* Ga2O3 in the amorphous phase, O atom (bonded to 3 Ga; 2.89 Å from the defect) at an O vacancy (charge +2; the missing O was bonded to 3 Ga; nearest metals Ga at 2.1 Å, Ga at 2.1 Å, Ga at 2.2 Å, Ga at 3.1 Å and Ga at 3.1 Å): r2SCAN (remark: not checked against measurements; a learned potential made the glass; without the cell's charged background, about 0.2 eV higher per unit of positive charge; with the core hole its sign may differ) O 1s BE shift (initial state only) vs. mean O BE of the defect-free film 0.17 eV, O 1s binding energy shift without final-state effects, relative to the same atom in the absence of the defect 0.47 eV